Computed values

half-Heusler ScRhTe, Pd_Rh, sublattice concentration 1/8 by rev-vdW-DF2 (remark: doubtful: it includes the strain energy of another functional's geometry) → substitutional energy 0.75 eV
Ca3La5Se8 (calcium lanthanum selenide) [R-3m] by DFT-LDA → N(E) within ~0.4 eV of E_F 0.518 states/eV per atom
MgPd2Zn [P4/mmm] by r²SCAN → bulk modulus K 130 GPa
TiAuAl intermetallic [F-43m], Hg_Al, sublattice concentration 1/8 by GGA-PBEsol (remark: doubtful: the moment doesn't fit the electron count, so bands are partly filled on this k-mesh) → net spin magnetic moment per cell 0.775 μB, maximum site-projected spin moment 0.139 μB
ScRh2Si2 (scandium rhodium silicide) [I4/mmm], Pt_Rh, sublattice concentration 1/10 by GGA-PBEsol → substitutional energy 0.16 eV
Ba2Pd3Ga4Sn intermetallic [C222], H_i^×, calculated in a cell of 30 atoms by r²SCAN → max. displacement of host atoms 0.170 Å
HfTaC2 [P3m1], Zr substituting for Hf (site 1 of 3), 1 in 9 by PET-OMat-S (machine-learned potential) → substitutional energy 0.19 eV
HfPt2S3Se3 [P3m1], S_Pt^× (next to 6 S), 36-atom cell, chemical potentials of the pure elements by r²SCAN+D3(BJ)-ATM+SOC → E_f 3.02 eV
Y2Sc3InN6 [Pmmm], Al substituting for In, 1 in 4 by r²SCAN+SOC → computed maximum gap around the Fermi energy 0.865 eV, computed energy gap between occupied and unoccupied states 0.865 eV
Be2Hf intermetallic [P6/mmm], Vac_Be^×, calculated in a cell of 36 atoms by r²SCAN → N(E) within ~0.4 eV of E_F 0.488 states/eV per atom
Hf2TiS4Se2, atomically thin sheet by HSE → VBM depth below vacuum 6.34 eV
Y2ScGaN4 [C2/m] by GGA-PBEsol → E_form -1.37 eV per atom